When a surface Ta atom (bonded to 5 N, and to C of the adsorbate; 0.6 Å below the adsorbate-free surface's top heavy atom) beside intact adsorbed CF3COOH on clean c-TaN(100) with a distorted structure (coverage 0.65 per nm²) is calculated with r²SCAN+rVV10 (remark: the thin slab distorts; the surface is metastable, as it has a lower form), the smallest bonded Ta–N distance is 2.21 Å, the longest Ta-N bond distance is 2.30 Å and the Ta(surface)-C(adsorbate) bond distance is 2.27 Å.